Simulation summary

We ran HSE06-D3(BJ)//r2SCAN+rVV10 on the reaction O-BBr2* + H2O → O-BBr(OH)* + HBr (co-reactant's ligand exchange; following O-H* + BBr3 → O-BBr2* + HBr; the grafted B is bonded to one O of the surface) on low-cristobalite SiO2(101) carrying 4.9 single (Q³) SiOH groups per 100 Å² (1.63 nm² cell) (remark: r2SCAN+rVV10 missed its lab check on barriers) and found that its barrier height ΔE‡ referenced to the adsorbed reactant state is 0.49 eV, its ΔE‡ relative to separated reactants is -0.65 eV, its reverse barrier from the adsorbed products is 0.31 eV and its maximum rise in energy from any state to a later one on the full reaction and desorption profile is 0.62 eV.